Computed values

Zn4SeTe3 (space group Pmm2) was studied in r2SCAN+D4, where its electron effective mass equals 0.12 m_e.
Within r2SCAN, Cd₄SSe₄Zn (space group R3m) is found to have an electron effective mass of 0.11 m_e.
Within PBEsol, ordered PbS₀.₂Te₀.₈ (space group C2/m) (remark: doubtful) is found to have an electron effective mass of 0.12 m_e.
Within SG4, PdPbF6 (space group R-3) is found to have an electron effective mass of 1.37 m_e.